First-principles data

DFT-HSE06 predicts that tetragonal Zn4As2IBr (space group I-4) (biaxial ε∥ = -0.8%, (100) plane) has a calculated band gap of 2.18 eV.
PET-OMat-S (machine-learned potential) gives trigonal Cd3Se2Te (space group P3m1) a volume of 32.0 Å³/atom.
DFT-r2SCAN predicts that BaPdO3 (space group P63mc) (remark: doubtful) has a hole mass (harmonic mean over directions) of 3.204 m_e.
DFT-r2SCAN gives baddeleyite-type NbNO (space group P2_1/c) (biaxial ε∥ = +0.5%, (010) plane) (remark: without LO-TO splitting) a highest zone-center phonon of 807 cm-1.
DFT-HSE06 gives In4PAsSb2 (space group Pmm2) (at 6 GPa) a calculated smallest direct gap of 0.811 eV.
DFT-PBEsol gives orthorhombic CaO3 (space group Aea2) a hole mass (harmonic mean over directions) of 1.924 m_e, a shear modulus (Hill average) of 26.79 GPa, a Young's modulus (Hill average) of 72.17 GPa, a Poisson's ratio (Hill average) of 0.347 and a longitudinal speed of sound in a polycrystal of 6.118 km/s.
vdW-DF-cx gives CaZn2In (space group P4/mmm) a volume of 20.9 Å³/atom.
MACE-MPA-0 (machine-learned potential) gives tetragonal Cu3AsS4 (space group I-42m) (+3% [100] uniaxial strain, lateral dimensions fixed) (remark: without LO-TO splitting) a highest zone-center phonon of 275 cm-1.
DFT-r2SCAN predicts that monoclinic Y2SrF8 (space group C2/m) (-1.5% [001] uniaxial strain) has a longest distance from Sr to its first shell of neighbours of 2.828 Å and a mean transverse strain of 0.321 %.
MACE-MPA-0 (machine-learned potential) predicts that cubic In5Al3Ni4 (space group P-43m) has a shear modulus (Hill average) of 33.51 GPa, a Young's modulus (Hill average) of 88.20 GPa, a highest zone-centre vibration of the computed cell of 219.6 cm⁻¹, an energy of mixing from NiIn2 and NiAl2 in the Fm-3m structure of 66.78 meV/atom, a Poisson's ratio (Hill average) of 0.316 and a longitudinal speed of sound in a polycrystal of 4.311 km/s.
DFT (LDA) gives trigonal CdMg2O3 (space group P-3m1) (under biaxial strain of +1.6% in the (10-10) plane, other dimensions fixed) a calculated band gap of 1.97 eV.
DFT-HSE06 gives tetragonal Cu2TaMg (space group P4/mmm) a lowest optical phonon at the zone centre (negative if imaginary) of 137.1 cm⁻¹.